DFT results

r²SCAN predicts that a Zn atom (bonded to 4 O; to 5 O without the defect; 3.64 Å from the defect) at an O vacancy (charge 0; the missing O was bonded to 3 In and 2 Zn; nearest metals In at 1.5 Å, Zn at 2.2 Å, Zn at 2.3 Å, In at 2.6 Å and In at 2.6 Å) in amorphous In-Zn oxide (In:Zn = 1:5) (remark: not checked against measurements; a learned potential made the glass; with the core hole its sign may differ) has an initial-state Zn 1s binding-energy shift (relative to its element's mean in the defect-free film) of 0.19 eV and an initial-state Zn 1s binding-energy shift (relative to the same atom without the defect) of 0.05 eV.
ωB97M-V//PBE0-D3(BJ) predicts that the gas-phase reaction Hf(MeCp)(NEtMe)3 → Hf(MeCp)(NEtMe)2 + NEtMe (remark: not checked against measurements) has a bond dissociation enthalpy at 298 K of 377.8 kJ/mol, a Gibbs energy of reaction at 298 K and 1 bar of 313 kJ/mol, a Gibbs energy of reaction at 500 K and 1 bar of 269 kJ/mol and a Gibbs energy of reaction at 700 K and 1 bar of 226 kJ/mol.
r²SCAN+rVV10 predicts that the band of the bend of GeH bonded to three Si (mixed with the bend of GeH bonded to Ge and two Si; 2 modes per cell) at the reacting site before the step Si-H* + MoO2Cl2 → Si-MoO2Cl* + HCl on Si<sub>0.5</sub>Ge<sub>0.5</sub>(100)-(2×1):H (one H bonded to each dimer atom) (1.2 nm² supercell) (remark: one random arrangement of the alloy) has a harmonic wavenumber (intensity-weighted mean) of 570 cm-1 and a harmonic wavenumber with D in place of H of 406 cm-1.
ωB97X-D3(BJ) gives the gas-phase silylation Pt(acac)2 + Si2H6 → Pt(SiH3)(acac) + SiH3OC(CH3)(CHC(CH3)(O)) (acac: acetylacetonate) (remark: a species has a lower, rearranged form) a Pt-Si distance (new bond in the first product) of 2.13 Å, a Pt-Si Mayer bond order (new bond in the first product) of 1.51 and a Hirshfeld charge on the Pt in the first product of 0.11 e.
transition-state theory on optB88-vdW//r²SCAN+rVV10 gives the reaction Hf(NEtMe)4 → C12H31HfN4* + H* (by C-H scission; Hf(NEtMe)4 = tetrakis(ethylmethylamido)hafnium) at a full inhibitor layer of 3-hexyne (bound by hexyne → C6H9* + ½ H2; 2.7 per nm²) on Cu(111) (clean surface) (1.48 nm² supercell, gas pressure 10 Pa) (remark: not checked against measurements; a product has no bond to the surface, and might desorb; an unconfirmed saddle; the inhibitors move aside, over an unknown barrier; with estimated vibrations) a log10 of the reverse rate constant in s⁻¹ (250 °C) of 11.0.
a collision-limit estimate on PBE0-D3(BJ) gives the gas-phase reaction Cu(hfac)(vtms) → Cu(hfac) + SiMe3(vinyl) (hfac: hexafluoroacetylacetonato, vtms: vinyltrimethylsilane) (remark: not checked against measurements) a log10 of an upper bound on the high-pressure rate constant in s⁻¹ (200 °C) of -0.4, a log10 of an upper bound on the high-pressure rate constant in s⁻¹ (300 °C) of 3.1 and a log10 of an upper bound on the high-pressure rate constant in s⁻¹ (400 °C) of 5.6.
r²SCAN gives an In atom (bonded to 6 O; 2.79 Å from the defect) at interstitial H (charge +1; as a hydroxyl; nearest metals Zn at 2.6 Å, In at 2.8 Å, Zn at 2.8 Å, In at 2.9 Å and Ga at 3.0 Å) in In-Ga-Zn oxide (amorphous, 5:1:3 metal atomic ratio) (remark: such values missed their lab check, which had only other elements; a learned potential made the glass; includes a lasting rearrangement of the glass) a quadrupole coupling C_Q of ¹¹⁵In of 250 MHz and a field-gradient asymmetry η of 0.35.
B2GP-PLYP-D3(BJ)//ωB97X-D3(BJ) predicts that electron-impact ion-pair formation from gas-phase HfOBr<sub>2</sub> giving HfOBr⁺ and Br⁻ (remark: not checked against measurements) has a thermochemical threshold energy at 0 K of 8.68 eV.
CCSD(T)//ωB97X-D3(BJ) predicts that the gas-phase electron-impact dissociative ionization CoBr(CO) + e⁻ → CO⁺ + CoBr + 2e⁻ (remark: not checked against measurements) has a thermochemical threshold energy at 0 K of 15.89 eV.
r²SCAN predicts that a near-interface Si dangling bond with three C neighbours at nitrided SiO<sub>2</sub> on the (0001) and (000-1) faces of 4H-SiC (0.7 Å into the 4H-SiC from interface 1, the Si face, (0001), of 4H-SiC against nitrided SiO2, total charge +1, reaction: Si-H + H on an anion → bare Si + H2) (remark: one path at one site in one model; only H's modes are counted; the same calculation in HSE06 missed its lab check) has a zero-point correction to the forward barrier (with hydrogen) of -0.156 eV, a zero-point correction to the forward barrier (with deuterium) of -0.110 eV, a zero-point correction to the reverse barrier (with hydrogen) of 0.013 eV, a zero-point correction to the reverse barrier (with deuterium) of 0.009 eV, a zero-point correction to the reaction energy (with hydrogen) of -0.169 eV and a zero-point correction to the reaction energy (with deuterium) of -0.120 eV.
rev-vdW-DF2 gives N<sub>2</sub> on a tetragonal MoSi<sub>2</sub>(110) surface terminated by both Mo and Si atoms a shortest bond from adsorbate N to surface Mo of 2.08 Å and a N-N bond length within the adsorbate of 1.12 Å.
r²SCAN+rVV10 gives InCl<sub>3</sub>/NH-terminated TiN(111), NH filling the next N layer (molecularly adsorbed at 1.08 per nm²) (remark: an idealized termination) a shortest bond from adsorbate In to surface N of 2.37 Å, a shortest hydrogen bond (N-H···Cl, from the surface's H to the acceptor) of 2.17 Å and a largest change in In-Cl bond length on adsorption of 0.127 Å.